Q: What does r2SCAN give for the recoil ejection of SiCl2 from the surface of rearranged form of amorphous Si3N4 with NH2 and NH, then modified (added HCl: 6.9 per nm²) (kick along the outward normal to the group SiCl2 as a whole, which has 2 Si-N bonds to the surface and whose Si lies 4.09 Å below the highest atom, 1.16 nm² cell at 0 K) (remark: a learned potential made the glass)?
A: The mean length of its Si-N bonds to the surface (before the kick) is 1.71 Å, the mean Si-Cl bond length within the group (before the kick) is 2.05 Å, the total Bader charge of the group (before the kick) is 1.47 e, the Bader charge of the kicked Si (before the kick) is 2.98 e and the mean Bader charge of the N bonded to it (before the kick) is -2.01 e.